First-principles data

4H-silicon carbide, C–C defect pair (C<sub>Si</sub>–C<sub>Si</sub>), 4H polytype, charge +2, C1 symmetry, local vibrational mode: the 4th highest of 4 found about its light atoms, mostly of atoms other than the defect's C and C, in a phonon gap / DFT-r2SCAN (remark: its lab check passed, but had no case like this; the structure may be metastable in r2SCAN; the structure changed as it relaxed; further local modes may be missing) / mode frequency (harmonic): 676 1/cm / harmonic wavenumber for ¹²C → ¹³C substitution at a site 1.84 Å from the C atom of the defect: 664 1/cm
2H-WSe<sub>2</sub> (P63/mmc) doped on the W site to Nb/(Nb + W) = 12.5% (2.0×10²¹ cm⁻³), layered crystal in bulk form, neutral dopant superlattice, r2SCAN+rVV10 cell parameters of the undoped host, SOC excluded / TASK on r²SCAN+rVV10 geometries (remark: the same calculation in HSE06 missed its lab check) / plasma effective mass of holes (undoped host, rigid bands, same carrier density): 0.867 m0 / bare plasma energy for the same number of holes in the rigid bands of the undoped host: 1.79 eV